Simulation summary

chromium at the Σ7 (21-30)[0001] symmetric tilt grain boundary in hcp ruthenium (substituting for Ru 2.0 Å from the boundary plane, one solute atom per 0.61 nm²) was studied in DFT-r2SCAN (remark: this method missed its lab check), where its segregation energy relative to a substitutional site in bulk Ru (negative = favorable segregation) equals -0.10 eV.
Co-segregated Ru(0001)/TiN(001) coincidence interface (one solute atom per 1.01 nm², matched at 16:11 surface cells, rotated by 4.3°, TiN strained by 3.1% and -0.2%) was studied in DFT-PBEsol (remark: not checked against measurements; an idealized interface, with no sites tried inside the TiN), where its ΔE_seg for the most stable segregation site, bulk Ru substitutional reference (negative = attractive) equals -1.01 eV.
Within DFT-r2SCAN, Mn at the Ru(0001)/O-terminated α-quartz SiO2(0001) coincidence interface (one solute atom per 0.82 nm², matched at 13:4 surface cells, rotated by 13.9°, SiO2 strained by -0.9% and -0.9%) (remark: not checked against measurements; an idealized interface, with no sites tried inside the SiO2) is found to have a ΔE_seg for the most stable segregation site, bulk Ru substitutional reference (negative = attractive) of -1.59 eV.
Cl at the coincidence interface of Ru(0001) with Si-terminated 3C-SiC(111) (substituting on the most open Ru site, one solute atom per 0.76 nm², matched at 4:3 surface cells, rotated by 30°, SiC strained by 1.4% and 1.4%) was studied in DFT-r2SCAN (remark: not checked against measurements; an idealized interface, with no sites tried inside the SiC), where its segregation energy relative to a substitutional site in bulk Ru (negative = favorable segregation) equals -1.27 eV.
Cu at the coincidence interface of Ru(0001) with Ta-terminated WC-type TaN(0001) (one solute atom per 1.01 nm², matched at 16:13 surface cells, rotated by 13.9°, TaN strained by 2.2% and 2.2%) was studied in DFT-r2SCAN (remark: not checked against measurements; an idealized interface, with no sites tried inside the TaN), where its ΔE_seg for the most stable segregation site, bulk Ru substitutional reference (negative = attractive) equals -0.73 eV.
Ta at the coincidence interface of Ru(0001) with bcc Ta(110) (one solute atom per 0.76 nm², matched at 6:5 surface cells, rotated by 19.5°, Ta strained by 0.2% and -1.8%) was studied in DFT-PBEsol (remark: not checked against measurements; an idealized interface, with no sites tried inside the Ta), where its ΔE_seg for the most stable segregation site, bulk Ru substitutional reference (negative = attractive) equals -0.18 eV.
W at the coincidence interface between Ru(0001) and β-Si3N4(0001) (substituting on the most compressed Ru site, one solute atom per 1.58 nm², matched at 25:3 surface cells, rotated by 30°, Si3N4 strained by 2.6% and 2.6%) was studied in DFT-r2SCAN (remark: not checked against measurements; an idealized interface, with no sites tried inside the Si3N4), where its segregation energy relative to a substitutional site in bulk Ru (negative = favorable segregation) equals -0.28 eV.
S at the coincidence interface of Ru(0001) with Al-terminated α-Al2O3(0001) (one solute atom per 0.76 nm², matched at 3:1 surface cells, rotated by 30°, Al2O3 strained by -1.6% and -1.6%) was studied in DFT-r2SCAN (remark: not checked against measurements; an idealized interface, with no sites tried inside the Al2O3; the cell's two interfaces act on each other across the thin layer; a lower structure may exist), where its ΔE_seg for the most stable segregation site, bulk Ru substitutional reference (negative = attractive) equals -1.72 eV.
W at the coincidence interface of Ru(0001) with two sheets of graphene (one solute atom per 0.82 nm², matched at 13:16 surface cells, rotated by 13.9°, graphene strained by -1% and -1%) was studied in RPBE+D4 (remark: not checked against measurements; an idealized interface, with no sites tried inside the graphene), where its ΔE_seg for the most stable segregation site, bulk Ru substitutional reference (negative = attractive) equals -0.39 eV.